Task: estimate the r²SCAN result for NaZnCO<sub>3</sub>F (P-6m2, #187).
Answer: calculated smallest direct gap 2.816 eV

Task: estimate the MACE-MPA-0 (machine-learned potential) result for ordered AgTa<sub>0.5</sub>Nb<sub>0.5</sub>O<sub>3</sub> (P4/m, #83).
Answer: volume 12.7 Å³/atom

Q: What does LDA give for TiSSe (P2<sub>1</sub>/m, #11)?
A: The density of states within about 0.2 eV of the Fermi level is 0.269 states/eV per atom.

Q: What does PET-OMat-S (machine-learned potential) give for Ni<sub>3</sub>Ag<sub>3</sub>Sn<sub>2</sub> (Amm2, #38) (-3% (001) biaxial strain, out-of-plane dimension fixed)?
A: The energy relative to the unstrained cell is 24.95 meV/atom and the mean in-plane stress, positive in tension is -9.050 GPa.